Calculated properties

Task: estimate the PBEsol result for InAlB2N4 in P3m1, No. 156 (remark: without LO-TO splitting).
Answer: highest phonon wavenumber at q = 0 (without LO–TO splitting) 1141 cm-1

Q: What does PBEsol give for Ca5Mg4Al in P4/mmm, No. 123 (remark: without LO-TO splitting)?
A: The highest phonon wavenumber at q = 0 (without LO–TO splitting) is 216 cm-1.

Task: estimate the SevenNet-0 (machine-learned potential) result for Nb6W5Ni in Immm, No. 71 (remark: without LO-TO splitting).
Answer: highest phonon wavenumber at q = 0 (without LO–TO splitting) 226 cm-1

Task: estimate the MACE-MPA-0 (machine-learned potential) result for Zr6CSb in R-3 (remark: without LO-TO splitting).
Answer: highest phonon wavenumber at q = 0 (without LO–TO splitting) 484 cm-1

Q: What does PET-OMat-S (machine-learned potential) give for V2Co3Cu in Amm2, No. 38 (remark: without LO-TO splitting)?
A: The highest phonon wavenumber at q = 0 (without LO–TO splitting) is 301 cm-1.

Task: estimate the PET-OMat-S (machine-learned potential) result for Hf3Zr3GeSi2 in P-62m, No. 189 (remark: without LO-TO splitting).
Answer: highest phonon wavenumber at q = 0 (without LO–TO splitting) 320 cm-1

Task: estimate the PET-OMat-S (machine-learned potential) result for Sr2YInTe4 in P2/m, No. 10 (remark: without LO-TO splitting).
Answer: highest phonon wavenumber at q = 0 (without LO–TO splitting) 155 cm-1

Q: What does PBEsol give for Fe14AlPb in Cmmm, No. 65 (remark: without LO-TO splitting)?
A: The highest phonon wavenumber at q = 0 (without LO–TO splitting) is 373 cm-1.